DFT results

r2SCAN+rVV10 predicts that GdScO$_3$ (perovskite) ((110) layer biaxially strained by 0%, P$\bar{1}$ space group) (remark: not checked against measurements) has an energy cost of straining the stress-free cell of 24.2 meV per formula unit and an average biaxial stress (+ tensile, − compressive) of -0.4 GPa.
DFT-LDA predicts that NaTaO$_3$ (perovskite) ((111) layer biaxially strained by +2%, P21/c space group) (remark: not checked against measurements) has an energy cost of straining the stress-free cell of 32.4 meV per formula unit and an average biaxial stress (+ tensile, − compressive) of 4.9 GPa.